[HSE06+D3(BJ)] TaTi2SnSe8 [P3m1], Bi substituting for Ti (site 2 of 2), 25% Bi: near-Fermi-level density of states (DOS, window half-width ≈ 0.4 eV) = 0.241 states/eV per atom
[SevenNet-0 (machine-learned potential)] orthorhombic Ga2 Ir1 La5 [Pbam]: modulus of rigidity (Hill average) = 7.51 GPa, Hill-averaged Young's modulus = 21.11 GPa, Hill-averaged Poisson ratio = 0.405, longitudinal sound velocity v_l (polycrystalline) = 2.573 km s⁻¹, transverse wave speed c_T in a polycrystalline solid = 1.026 km s⁻¹, θ_D from elastic constants = 111.6 K
[PET-MAD-S 1.6 (machine-learned potential)] cubic Cl6 Nb1 Rb2 [Fm-3m], neutral He_{i} defect, 36-atom supercell, referenced to the pure elements: energy of formation = 0.48 eV
[MS-B86bl] monoclinic Al5 Cr1 [C2/c], Mn_{Cr} defect, substituted fraction x = 1/6 (remark: doubtful: it includes the strain energy of another functional's geometry): substitution energy E_sub = -0.14 eV
[r2SCAN+D3(BJ)] orthorhombic dicalcium aluminate [Fmmm], Ga_{Al} defect (4-fold site), substituted fraction x = 1/8: calculated widest DOS gap near the Fermi level E_F = 3.931 eV, calculated energy separation between the highest filled and lowest empty states = 3.931 eV
[PET-OMat-S (machine-learned potential)] tetragonal La1 Ni1 P2 V1 [I-4m2], (100) face, 3.8 Å thick film: E_surf = 1.21 J m⁻²
[DFT-PBEsol] orthorhombic barium uranate [Pbcm], neutral F_{i} defect, 24-atom supercell: net spin magnetic moment per cell = 1 μ_B, largest on-site spin moment = 0.539 μ_B
[DFT (r2SCAN)] In5As2Sb3 [Cm], Se substituting for Sb (site 2 of 3), 1 in 9: length of lattice vector a = 14.92 Å, b = 4.523 Å, c-axis lattice parameter = 11.02 Å, average nearest-neighbor distance at the 4-coordinate dopant site = 2.795 Å, change in cell volume per atom = -0.319 %